First-principles data

low-cristobalite SiO₂(101) (single-silanol coverage: 4.9 nm⁻²), band of the antisymmetric Si-C stretch of CH3 bonded to Si (mixed with the motion of the slab's own bonds; rock of CH3 bonded to Si; 2 modes per cell) at the reacting site before the step O-SiMe3* + HfCl4 → O-HfCl3* + SiMe3Cl (earlier: SiMe3(NMe2) binds at O-H and loses NMe2 as HNMe2), 1.6 nm² cell by rev-vdW-DF2 (remark: not checked against measurements; less sure, as it couples to atoms that were held) → I_IR per cell (E ⊥ surface) 0.1 km/mol
otherwise H-covered Si(001)-2×1, band of the symmetric Si-H stretch of SiH3 bonded to Si (one mode per cell) at the reacting site after the step Si2H6(g) → SiH3* + SiH3* (at the two atoms of one dimer (bare Si and bare C)), 2.4 nm² cell by DFT (PBEsol) (remark: not checked against measurements; the product may have lower forms) → I_IR per cell (E ⊥ surface) 6.4 km/mol
β-Si3N4(0001) with 6.0 NH2 and 6.0 NH per nm², band of the antisymmetric Hf-N stretch of NH2 bonded to Hf (mixed with the rock of NH2 bonded to Hf; the lower in wavenumber of 2 such; one mode per cell) at the reacting site after the step N-H* + N-Hf(NH2)3* → (N)2Hf(NH2)2* + NH3 (earlier: HfCl4 binds at N-H and loses Cl as HCl, then NH3 replaces the grafted group's Cl with NH2, releasing HCl (three times)), 1.5 nm² cell by r2SCAN+rVV10 (remark: not checked against measurements; the product may have lower forms) → I_IR per cell (E ⊥ surface) 8.0 km/mol